Calculated properties

When Al1 In1 N2 in Pmc21, no. 26 (-2.4% equibiaxial strain in (010)) is calculated with hybrid DFT (HSE06), the computed band-gap energy is 2.59 eV. In experiments on Al0.5In0.5N (alloy, wurtzite, P63mc), the optical gap is 2.56 eV (film, sputtered on sapphire, degenerate n-type 10^20-10^21 cm-3, Burstein-Moss shifted). When Cr1 N1 Y2 in R-3m, no. 166 is calculated with rSCAN, the magnetic moment is 0.77 μB per atom. We ran PET-OMAD-S (machine-learned potential) on B1 titanium(IV) carbide and found that its polycrystalline longitudinal sound velocity is 9.839 km s⁻¹, its isotropic aggregate VS is 5.593 km s⁻¹ and its elastic Debye temperature θD is 862.4 K. As measured, it has a longitudinal speed of sound of 10.12 km/s (ceramic, ultrasonic pulse-echo), a transverse speed of sound of 6.1 km/s (ceramic, 96% dense, pulse-echo ultrasonic) and a Debye temperature of 929 K (300 K). When B4 Ga1 Ti3 in Pmmm, no. 47 is calculated with DFT (LDA), the electronic DOS in a window of about ±0.2 eV centered on the Fermi energy is 0.347 states/eV per atom. When GeTe2 (germanium ditelluride) in Fdd2, no. 43 is calculated with DFT (r2SCAN), the atomic volume is 38.2 Å³ per atom. When Mg6AlGe in P4/mmm is calculated with DFT-PBEsol, the frequency of the lowest Γ-point optical mode (negative values denote imaginary frequencies) is 92.59 cm^-1. We ran DFT (r2SCAN) on Au2 Cs1 K2 Rb1 Sb2 in Pm, no. 6 (-1% equibiaxial strain in (001)) and found that its atomic volume is 37.2 Å³ per atom. When zinc-blende lanthanum mononitride is calculated with PET-MAD-S 1.6 (machine-learned potential) (remark: without LO-TO splitting), the highest phonon wavenumber at q = 0 (without LO–TO splitting) is 377 cm^-1. We ran DFT-PBEsol on Ge2 Ni2 Pd1 V1 in P4mm, no. 99 and found that its computed band-gap energy is 0.00 eV. When CaCdC4N4S4 in C2 is calculated with hybrid DFT (HSE06), the frequency of the lowest Γ-point optical mode (negative values denote imaginary frequencies) is 42.34 cm^-1. When Cl6 Cs1 La1 Na2 in R3, no. 146 is calculated with DFT (r2SCAN) (remark: without LO-TO splitting), the highest phonon wavenumber at q = 0 (without LO–TO splitting) is 247 cm^-1. We ran DFT (r2SCAN) on Pb2 S1 Se1 Sn2 Te2 in Cm, no. 8 and found that its mean S–neighbor distance (6 nearest neighbors) is 3.054 angstrom and its mean Te–neighbor distance (6 nearest neighbors) is 3.206 angstrom.